{"compound": "Nb", "space_group": "Im-3m", "system": "⟨100⟩ edge dislocation, Burgers vector ⟨100⟩, line along ⟨011⟩, glide plane (011), dipole array with cores 21 Å apart", "method": "RPBE on PBEsol geometries", "remark": "not checked against measurements", "total dislocation energy per unit length, core plus elastic [eV/Å]": 1.143}
{"compound": "ZnTe", "space_group": "F-43m", "system": "Frank partial of interstitial type, b = 1/3⟨111⟩, line direction ⟨110⟩, stacking fault on (111), lowest-energy core structure found, dislocation dipole array with core separation 22 Å", "method": "dielectric-dependent r2SCAN hybrid on r2SCAN geometries", "remark": "not checked against measurements", "average line energy of the Te- and Zn-terminated dislocation cores, sum of core, elastic strain and fault terms [eV/Å]": 0.799}
{"compound": "CdTe", "space_group": "F-43m", "system": "90° Shockley partial, Burgers vector 1/6⟨112⟩, line along ⟨110⟩, glide plane (111), core structure: glide set, unreconstructed, dipole array with cores 22 Å apart", "method": "HSE06 on r2SCAN geometries", "remark": "not checked against measurements; the cell has little or no gap, so it may not be converged", "average line energy of the Cd- and Te-terminated dislocation cores, sum of core, elastic strain and fault terms [eV/Å]": 0.355}